First-principles data

1. low-density amorphous InGaZnO₄ (5.24 g/cm³), Ga atom (neighbours O at 1.85, 1.87, 1.96 and 2.11 Å; H at 1.61 Å; nearest metal Ga at 2.72 Å; 1.61 Å from the defect) at interstitial H (charge -1; as H on metal; nearest metals Ga at 1.6 Å, Ga at 1.8 Å, Ga at 2.6 Å, Zn at 2.7 Å and Zn at 3.4 Å): r²SCAN (remark: not checked against measurements; a learned potential made the glass; usually not the lowest form at this charge; without the cell's charged background, about 0.2 eV higher per unit of positive charge; with the core hole its sign may differ) initial-state Ga 1s binding energy relative to the average for gallium in the defect-free film 0.00 eV, initial-state chemical shift of the Ga 1s XPS binding energy from the same atom's defect-free value -0.09 eV